Simulation summary

* ZrGe3O8 (C222), -2% biaxial strain in the (100) plane: PET-OMat-S (machine-learned potential) volume 11.6 Å³/atom